CrCoFe6 [I4/mmm, #139] was studied in DFT (r2SCAN) (remark: doubtful), where its magnetic moment per atom equals 1.9 Bohr magnetons per atom.
Tl2CaMn2Te4 [C2/m, #12] was studied in PET-OMat-S (machine-learned potential), where its average volume per atom equals 34 A^3/atom.
Within DFT (PBEsol), FrAgSnCl2F4 [C2, #5] (ε_biax = +1.6% in the (001) plane, all other strains zero) is found to have a theoretical minimum direct band gap of 2.390 eV.
Within PET-MAD-S 1.6 (machine-learned potential), Nb3VAu2 [P1] is found to have a lowest optical-branch frequency at the BZ center (negative for an imaginary mode) of 45.66 cm^-1.
Within SCAN+rVV10, B4As3P [P-43m, #215] is found to have an average volume per atom of 13 A^3/atom.
Within AM05, Sr2TeSe2 [I4/mmm] (at 4 GPa) is found to have an average volume per atom of 27 A^3/atom.
InGa7Te3Se5 [P3m1, #156] was studied in DFT (LDA) (remark: doubtful: it includes the strain energy of another functional's geometry), where its E_form equals -0.4 eV atom⁻¹.
Within PET-OMat-S (machine-learned potential), MgCd2ZnTe4 [R3m] (R3m order with 20% unlike pairs) is found to have a ΔE relative to the R3m ordered structure (40% unlike pairs) of 1.782 meV/atom.